Within HSE06, Ir2Ga5 [C2/c] (-3% uniaxial strain along [010], other dimensions held) is found to have a computed Eg of 0.00 eV.
Within HSEsol, niobium subcarbide [P-3m1] (+2% isotropic strain within the (11-20) plane) is found to have a computed Eg of 0.00 eV. Experimentally, unstrained NbC0.5 (alloy, orthorhombic) has a band gap of 0 eV (a metal, no gap).